| Compound | System | Functional | Remark | Result |
|---|---|---|---|---|
| bare Co(0001) | Si atom (in SiH3; bonded to 3 H, and to 3 Co of the surface) of the adsorbed product of the step SiH3(NiPr2) → SiH3* + NiPr2*, coverage 1.19 per nm² | RPBE ΔSCF on r2SCAN+rVV10 geometries | not checked against measurements; the product may have lower forms | core-level Si 2p3/2 binding-energy shift (relative to Si bonded to 3 H and N in gaseous SiH3(NiPr2), after adding the adsorbate-free surface's work function) -1.85 eV |
| diamond cubic Si | substitutional arsenic adjacent to substitutional platinum (As_Si–Pt_Si), net spin 1 μB at charge 0 and 2 μB at charge -1 | HSE06 | the spin is unsure; such values missed their lab check | emission width at 0 K (hole capture at charge -1) 0.12 eV |